KZrS2 in P-3m1 by r2SCAN -> enthalpy of formation -1.72 eV/atom
CrB-type ZrPt, no spin by r2SCAN -> enthalpy of formation -1.21 eV/atom [lab value: ZrPt (Cmcm): formation enthalpy = -190 kJ/mol]
monoclinic InThF7 in C2 by HSE06 -> enthalpy of formation -3.46 eV/atom
orthorhombic Rh2Sb in Pnma by r2SCAN -> enthalpy of formation -0.37 eV/atom
hexagonal CsI in P63/mmc, no spin by PBE -> enthalpy of formation -1.53 eV/atom [lab value: CsI (B2, Pm-3m): formation enthalpy = -346.6 kJ/mol (298.15 K)]
hexagonal CaAlC3 in P6/mmm by r²SCAN+rVV10 -> enthalpy of formation -0.18 eV/atom
monoclinic Ca2RuSi2 in C2/m by r2SCAN -> enthalpy of formation -0.62 eV/atom
orthorhombic LaNi5Ga3 in Cmcm by r2SCAN -> enthalpy of formation -0.41 eV/atom
orthorhombic ScOsB2 in Pnma by r2SCAN -> enthalpy of formation -0.74 eV/atom
cubic MnAsTe in P213 by r2SCAN -> enthalpy of formation -0.31 eV/atom
orthorhombic RbTiCl4 in Cmcm by r²SCAN+U -> enthalpy of formation -2.01 eV/atom
trigonal Sr3C6Se2I2 in P-3m1 by r²SCAN+rVV10 -> enthalpy of formation -1.15 eV/atom